Relaxed structures from a DFT study of Cd on In's site at the In core of the 30° Shockley partial in InP (F-43m)

They can include metastable forms and reference structures, such as a clean host or a free molecule. Learned potentials proposed many of the starting structures, and made any amorphous part.

The defect in the dipole's cell (CdIn287P288, charge +3), relaxed in r2SCAN:
576
Lattice="22.3452 -20.4671 0.9988 21.172 20.4671 -0.9253 0 0 16.707" pbc="T T T"
P 13.006 9.779 -0.393
In 15.432 10.624 -0.276
In 29.909 10.645 -0.339
P 15.461 13.194 -0.268
P 17.895 6.389 -0.216
P 25.144 6.377 -0.173
In 20.311 7.229 -0.177
In 27.539 7.241 -0.231
P 20.283 9.784 -0.206
P 27.513 9.788 -0.248
In 22.695 10.63 -0.198
P 22.697 13.186 -0.173
In 17.888 14.038 -0.189
In 25.103 14.038 -0.203
P 22.81 2.967 -0.079
In 17.969 3.837 -0.138
In 25.204 3.825 -0.096
P 17.955 16.603 -0.112
P 25.127 16.592 -0.129
In 20.385 17.469 -0.082
In 15.863 0.443 0.048
In 30.13 0.463 0.045
P 13.525 -0.478 0.145
P 27.78 -0.454 0.102
P 20.552 -0.428 0.064
In 22.955 0.417 0.064
P 18.301 -3.824 0.213
P 25.574 -3.846 0.23
In 20.707 -2.979 0.186
In 13.551 -3.031 0.294
In 27.989 -3.01 0.278
P 30.521 -7.249 0.413
P 32.959 -3.776 0.41
In 11.177 -6.559 0.478
In 32.939 -6.372 0.508
P 11.227 -4.046 0.49
P 8.74 -7.284 0.617
In 6.346 -3.007 0.73
In 35.409 -3.018 0.785
P 6.387 -0.445 0.863
In 4.054 0.467 0.975
P 35.689 -0.438 1.082
P 42.917 -0.435 1.066
In 40.525 0.436 1.108
P 4.406 3 1.231
In 6.86 3.826 1.3
In 35.987 3.939 1.438
P 6.92 6.382 1.423
P 35.98 6.469 1.526
P 9.972 -0.636 1.628
In 33.534 0.682 1.602
In 9.359 7.189 1.626
P 11.893 2.919 1.722
P 33.564 3.164 1.699
In 31.138 7.31 1.73
P 31.134 9.844 1.742
In 11.793 10.644 1.678
P 14.245 6.379 1.775
P 16.652 9.786 1.822
In 26.307 10.635 1.848
In 14.303 3.821 1.855
In 28.788 3.864 1.916
P 21.525 6.379 1.92
P 28.759 6.409 1.858
In 16.667 7.225 1.86
In 23.931 7.229 1.913
P 23.903 9.782 1.889
In 19.073 10.63 1.879
P 19.091 13.191 1.901
P 26.304 13.187 1.872
In 21.507 14.043 1.923
P 19.187 2.977 1.973
P 26.419 2.97 2.002
In 21.594 3.825 1.998
P 21.563 16.602 2.001
In 23.977 17.469 1.984
In 12.243 0.409 2.146
In 21.944 -16.613 2.221
P 16.957 -0.423 2.197
P 24.182 -0.443 2.165
P 31.392 -0.435 2.187
In 19.358 0.429 2.158
In 26.566 0.422 2.165
P 19.525 -17.478 2.253
P 22.006 -14.058 2.32
In 24.427 -13.209 2.334
In 21.997 -6.389 2.348
P 21.932 -3.834 2.28
In 17.107 -2.974 2.306
In 24.341 -2.996 2.3
In 17.222 -13.166 2.37
P 17.207 -10.622 2.413
P 24.446 -10.65 2.373
In 19.619 -9.78 2.369
In 26.868 -9.813 2.425
P 19.586 -7.229 2.359
P 26.86 -7.248 2.402
In 14.755 -6.392 2.444
P 14.712 -3.84 2.409
P 29.248 -3.839 2.395
In 29.281 -6.412 2.482
In 9.961 -3.099 2.472
In 31.672 -3.005 2.456
P 31.725 -10.7 2.575
In 12.375 -9.797 2.559
P 12.358 -7.255 2.604
P 34.159 -7.239 2.62
In 7.532 -6.434 2.712
In 36.593 -6.423 2.811
P 7.558 -3.885 2.769
In 7.818 0.428 2.796
P 36.645 -3.844 2.878
In 39.094 -3.014 2.975
P 2.959 -0.439 3.079
In 0.574 0.438 3.12
P 39.29 -0.448 3.177
In 36.943 0.488 3.197
P 8.134 2.925 3.374
P 37.107 3.022 3.517
In 34.785 7.289 3.638
In 10.593 3.716 3.75
P 10.584 6.301 3.736
In 32.323 3.964 3.808
P 32.366 6.485 3.802
In 13.001 7.199 3.845
P 13.006 9.776 3.785
In 29.921 10.671 3.838
In 27.542 7.253 3.947
P 27.523 9.802 3.93
In 15.43 10.624 3.9
P 15.456 13.195 3.909
P 15.529 2.97 3.981
P 29.996 3.007 4.019
In 17.953 3.818 4.044
P 17.888 6.376 3.962
P 25.149 6.384 4.005
In 20.304 7.225 4
P 20.285 9.783 3.971
In 22.697 10.636 3.978
P 22.712 13.195 4.003
In 17.883 14.034 3.988
In 25.122 14.055 3.973
P 25.186 16.616 4.046
P 22.818 2.971 4.097
In 25.209 3.834 4.081
P 17.942 16.599 4.064
In 20.369 17.461 4.095
P 20.593 -0.434 4.237
In 15.666 0.426 4.247
In 22.982 0.422 4.242
In 30.141 0.476 4.247
P 23.128 -17.475 4.307
In 25.554 -16.614 4.325
P 27.793 -0.455 4.272
In 18.357 -16.594 4.353
P 25.626 -14.058 4.427
P 18.396 -14.043 4.45
In 20.812 -13.192 4.413
P 23.212 -7.237 4.444
P 18.323 -3.835 4.388
P 25.574 -3.844 4.406
In 20.723 -2.986 4.364
P 13.226 -0.433 4.371
In 28.053 -13.22 4.502
P 28.086 -10.656 4.525
P 20.817 -10.637 4.456
In 16.007 -9.785 4.514
In 23.234 -9.795 4.457
P 15.977 -7.239 4.514
In 18.381 -6.387 4.451
In 25.63 -6.405 4.478
In 13.477 -2.981 4.475
In 27.99 -3.012 4.459
P 13.603 -10.646 4.609
In 30.514 -9.824 4.643
P 30.523 -7.244 4.59
P 32.968 -3.776 4.596
In 32.943 -6.376 4.686
In 11.113 -6.347 4.666
P 11.058 -3.76 4.684
P 8.733 -7.25 4.795
In 6.432 -2.999 4.898
In 35.419 -3.02 4.967
P 6.726 -0.44 4.988
In 4.282 0.427 5.119
P 42.862 -0.444 5.247
P 35.695 -0.438 5.27
In 40.488 0.442 5.289
P 4.441 2.98 5.397
In 6.883 3.81 5.458
In 35.99 3.95 5.636
P 6.931 6.373 5.585
P 35.982 6.476 5.72
In 33.549 0.68 5.832
In 9.363 7.191 5.794
P 11.843 2.885 5.929
P 33.569 3.163 5.894
In 31.141 7.3 5.903
P 31.135 9.836 5.91
In 11.794 10.646 5.855
In 14.275 3.791 6.044
P 14.231 6.356 5.956
P 28.759 6.408 6.033
In 16.657 7.213 6.036
P 16.648 9.777 5.997
In 26.303 10.631 6.024
P 19.192 2.977 6.146
In 28.784 3.865 6.107
P 21.525 6.379 6.095
In 23.93 7.229 6.09
P 23.9 9.781 6.065
In 19.069 10.626 6.055
P 19.091 13.188 6.075
P 26.297 13.181 6.054
In 21.508 14.043 6.095
In 23.981 17.478 6.142
P 26.418 2.968 6.179
In 21.597 3.826 6.172
P 21.567 16.604 6.168
P 16.974 -0.433 6.295
P 24.189 -0.442 6.349
In 19.367 0.428 6.295
In 26.577 0.421 6.347
P 19.517 -17.475 6.432
In 21.937 -16.607 6.4
P 31.397 -0.436 6.374
P 22.001 -14.053 6.497
In 24.42 -13.199 6.512
P 24.444 -10.642 6.549
P 19.586 -7.227 6.544
In 21.999 -6.389 6.53
P 14.712 -3.851 6.534
P 21.935 -3.833 6.466
In 17.104 -2.983 6.462
In 24.344 -2.996 6.481
In 17.226 -13.163 6.554
P 17.207 -10.619 6.6
In 19.62 -9.779 6.55
In 26.867 -9.809 6.605
P 26.86 -7.245 6.579
In 14.76 -6.402 6.6
P 29.248 -3.839 6.575
In 31.673 -3.011 6.643
In 12.107 0.402 6.567
P 31.726 -10.698 6.749
In 12.376 -9.808 6.689
P 12.36 -7.267 6.691
In 29.282 -6.413 6.662
P 34.16 -7.237 6.8
In 7.525 -6.445 6.903
In 9.927 -3.097 6.912
In 36.594 -6.422 6.991
P 7.527 -3.901 6.99
P 36.646 -3.843 7.061
In 39.096 -3.015 7.158
P 2.986 -0.426 7.17
In 0.593 0.439 7.242
In 7.679 0.444 7.221
P 39.29 -0.45 7.368
In 36.944 0.486 7.402
P 8.09 2.962 7.575
P 9.931 -0.626 7.738
P 37.11 3.019 7.703
In 34.777 7.323 7.825
In 10.561 3.736 7.945
P 10.575 6.316 7.914
In 32.327 3.97 8.009
P 32.365 6.492 7.981
In 12.996 7.203 8.022
P 13.006 9.78 7.962
In 29.908 10.645 8.012
P 17.895 6.389 8.137
In 27.536 7.241 8.127
P 20.283 9.785 8.148
P 27.512 9.787 8.106
In 15.432 10.624 8.075
P 15.462 13.194 8.084
P 15.558 2.975 8.155
P 30 3.007 8.201
In 17.968 3.837 8.216
P 25.142 6.377 8.181
In 20.31 7.229 8.177
In 22.694 10.631 8.156
P 22.697 13.187 8.181
In 17.889 14.037 8.164
In 25.102 14.039 8.15
P 17.957 16.602 8.24
P 25.126 16.592 8.225
P 22.81 2.967 8.274
In 25.203 3.826 8.261
In 20.387 17.469 8.27
P 27.802 -0.454 8.45
P 20.553 -0.428 8.417
In 15.862 0.443 8.401
In 22.957 0.417 8.418
In 30.15 0.476 8.445
P 23.135 -17.475 8.474
In 18.358 -16.595 8.537
In 25.564 -16.616 8.484
In 20.707 -2.98 8.54
P 13.524 -0.478 8.498
P 25.63 -14.06 8.592
P 18.398 -14.044 8.63
In 20.813 -13.193 8.594
P 20.821 -10.639 8.634
In 23.236 -9.795 8.637
P 23.217 -7.238 8.622
In 18.369 -6.379 8.629
P 18.301 -3.825 8.566
P 25.58 -3.843 8.584
In 13.55 -3.031 8.647
In 27.995 -3.011 8.643
In 28.061 -13.232 8.669
P 28.088 -10.664 8.7
In 15.994 -9.773 8.694
P 15.959 -7.224 8.695
In 25.633 -6.403 8.657
P 13.578 -10.603 8.789
In 30.514 -9.827 8.82
P 30.522 -7.247 8.769
In 11.176 -6.559 8.831
P 11.227 -4.047 8.844
P 32.967 -3.777 8.779
In 32.942 -6.377 8.867
P 8.739 -7.284 8.969
In 6.345 -3.006 9.084
In 35.418 -3.016 9.15
P 6.387 -0.444 9.216
In 4.054 0.468 9.327
P 42.925 -0.435 9.413
P 35.688 -0.438 9.459
In 40.537 0.439 9.459
P 4.405 3 9.584
In 6.86 3.826 9.653
In 35.988 3.944 9.823
P 6.92 6.382 9.776
P 35.981 6.473 9.889
P 9.971 -0.636 9.982
In 9.359 7.189 9.979
In 11.793 10.645 10.033
In 33.553 0.685 10.065
P 11.893 2.919 10.075
P 33.567 3.17 10.089
P 14.245 6.379 10.128
In 31.137 7.308 10.083
P 31.134 9.843 10.089
In 14.303 3.821 10.209
P 28.76 6.405 10.21
In 16.667 7.226 10.214
P 16.652 9.787 10.175
P 23.903 9.783 10.243
In 19.072 10.63 10.233
In 26.306 10.636 10.202
P 26.303 13.188 10.226
P 19.187 2.977 10.326
In 28.791 3.859 10.297
P 21.525 6.379 10.274
In 23.931 7.229 10.269
P 19.09 13.191 10.255
In 21.506 14.044 10.276
In 23.976 17.469 10.337
P 26.42 2.968 10.355
In 21.595 3.825 10.352
P 21.562 16.603 10.354
P 24.19 -0.443 10.513
In 12.243 0.408 10.5
In 19.358 0.43 10.51
In 26.578 0.42 10.521
P 19.526 -17.475 10.61
In 21.945 -16.612 10.575
P 21.933 -3.834 10.633
P 16.957 -0.423 10.55
P 31.393 -0.434 10.566
P 22.007 -14.056 10.673
In 17.224 -13.164 10.731
In 24.428 -13.208 10.688
P 24.447 -10.649 10.726
In 19.619 -9.779 10.723
P 19.587 -7.228 10.712
In 21.998 -6.388 10.702
In 17.106 -2.974 10.659
In 24.342 -2.996 10.654
P 17.207 -10.62 10.768
In 26.869 -9.812 10.78
P 26.861 -7.247 10.756
In 14.755 -6.392 10.797
In 29.282 -6.411 10.841
P 14.712 -3.84 10.762
P 29.252 -3.837 10.756
In 9.961 -3.099 10.825
In 31.68 -3.006 10.832
P 31.725 -10.7 10.928
In 12.375 -9.798 10.913
P 12.358 -7.256 10.956
P 34.159 -7.239 10.979
In 7.532 -6.434 11.065
P 7.557 -3.884 11.122
In 7.817 0.427 11.15
In 36.594 -6.425 11.165
P 36.651 -3.853 11.234
In 39.096 -3.012 11.329
P 2.96 -0.439 11.432
P 39.316 -0.449 11.52
In 0.575 0.438 11.473
In 36.966 0.474 11.592
P 8.134 2.925 11.727
P 37.111 3.019 11.889
In 34.779 7.294 12.003
In 10.593 3.716 12.103
P 10.584 6.301 12.09
P 13.006 9.776 12.139
In 32.334 3.976 12.221
P 32.359 6.498 12.152
In 13 7.199 12.199
In 29.922 10.671 12.189
P 15.529 2.97 12.334
P 17.888 6.376 12.315
In 27.545 7.252 12.302
P 20.284 9.784 12.324
P 27.524 9.801 12.282
In 15.43 10.624 12.255
In 22.697 10.636 12.333
P 15.456 13.193 12.264
In 17.881 14.035 12.343
In 25.121 14.056 12.327
P 22.819 2.971 12.449
P 30.006 2.993 12.379
In 17.953 3.819 12.397
In 25.211 3.831 12.436
P 25.151 6.383 12.357
In 20.305 7.225 12.355
P 22.712 13.196 12.357
P 17.94 16.599 12.419
P 25.185 16.616 12.4
In 20.367 17.46 12.45
P 27.795 -0.452 12.624
P 20.595 -0.434 12.588
In 15.666 0.427 12.6
In 22.985 0.422 12.592
P 23.128 -17.475 12.66
In 18.351 -16.595 12.713
In 25.554 -16.615 12.678
P 18.323 -3.833 12.741
In 20.724 -2.985 12.717
P 13.226 -0.432 12.725
In 30.161 0.455 12.665
P 25.626 -14.059 12.78
P 18.4 -14.042 12.806
In 20.814 -13.192 12.768
P 20.818 -10.637 12.81
In 23.234 -9.795 12.811
P 23.211 -7.238 12.797
In 18.382 -6.385 12.804
In 25.629 -6.406 12.832
P 25.572 -3.845 12.758
In 13.478 -2.981 12.828
In 27.986 -3.008 12.819
In 28.053 -13.22 12.855
P 28.086 -10.657 12.879
In 16.007 -9.782 12.869
P 15.978 -7.236 12.868
P 30.526 -7.244 12.945
P 13.604 -10.64 12.963
In 30.514 -9.822 12.997
In 32.943 -6.36 13.043
In 11.113 -6.347 13.018
P 11.058 -3.76 13.036
P 32.981 -3.767 12.962
P 8.733 -7.25 13.146
In 6.432 -3 13.252
In 35.443 -2.982 13.32
P 6.725 -0.44 13.342
In 4.279 0.426 13.474
P 35.698 -0.44 13.595
P 42.869 -0.445 13.601
In 40.493 0.435 13.645
P 4.441 2.979 13.751
In 6.883 3.809 13.811
P 6.93 6.372 13.939
In 35.955 3.958 13.999
P 35.991 6.488 14.075
In 9.363 7.19 14.147
Cd 33.554 0.666 14.185
P 33.575 3.154 14.248
In 11.793 10.648 14.208
P 11.843 2.885 14.283
P 14.231 6.356 14.31
In 31.141 7.309 14.256
P 31.133 9.845 14.264
In 14.275 3.791 14.397
P 21.527 6.378 14.448
P 28.761 6.406 14.385
In 16.656 7.213 14.39
In 23.932 7.227 14.443
P 16.648 9.777 14.351
P 23.901 9.78 14.418
In 19.069 10.626 14.409
In 26.305 10.631 14.376
P 19.09 13.189 14.429
P 26.297 13.181 14.407
In 21.507 14.044 14.449
P 19.192 2.977 14.499
P 26.42 2.967 14.533
In 21.598 3.825 14.524
In 28.792 3.859 14.459
P 21.566 16.604 14.523
In 23.98 17.478 14.496
P 16.976 -0.432 14.648
In 19.369 0.429 14.647
P 24.183 -0.443 14.701
In 26.572 0.417 14.695
P 19.52 -17.479 14.786
In 21.935 -16.61 14.755
P 21.933 -3.833 14.819
In 17.105 -2.982 14.815
In 24.342 -2.996 14.833
P 31.405 -0.436 14.752
P 22.002 -14.055 14.85
In 17.229 -13.157 14.908
In 24.419 -13.202 14.866
P 24.442 -10.646 14.902
In 19.623 -9.776 14.904
P 26.855 -7.252 14.932
P 19.587 -7.225 14.897
In 21.999 -6.388 14.883
P 29.239 -3.854 14.926
P 14.713 -3.849 14.888
In 12.107 0.402 14.92
P 17.211 -10.613 14.954
In 12.376 -9.804 15.044
In 26.864 -9.814 14.958
P 12.361 -7.262 15.044
In 14.761 -6.399 14.954
In 29.275 -6.419 15.013
In 31.649 -2.975 14.984
P 31.726 -10.699 15.102
P 34.159 -7.238 15.152
In 7.526 -6.447 15.257
In 36.592 -6.421 15.345
P 7.528 -3.903 15.344
In 9.927 -3.098 15.266
P 36.649 -3.85 15.415
In 39.093 -3.01 15.513
P 2.984 -0.427 15.527
In 0.589 0.437 15.601
In 7.678 0.444 15.575
P 39.293 -0.449 15.724
In 36.929 0.461 15.692
P 8.09 2.961 15.928
P 37.111 3 16.042
P 9.931 -0.626 16.091
In 34.772 7.328 16.17
In 10.561 3.736 16.299
In 32.341 3.983 16.305
P 10.575 6.315 16.268
P 32.36 6.508 16.339
In 12.996 7.203 16.375
P 15.559 2.975 16.508
P 30.012 3.008 16.551
P 23.135 -17.476 16.829
In 25.563 -16.617 16.838
In 18.348 -16.602 16.886
P 25.629 -14.061 16.946
In 20.812 -13.196 16.947
P 18.399 -14.049 16.981
In 28.06 -13.233 17.023
P 20.82 -10.641 16.987
In 15.994 -9.77 17.046
In 23.235 -9.797 16.991
P 15.96 -7.221 17.049
P 23.214 -7.24 16.975
In 18.37 -6.377 16.982
In 25.63 -6.405 17.009
P 28.087 -10.666 17.053
P 13.579 -10.597 17.143
In 30.513 -9.829 17.173
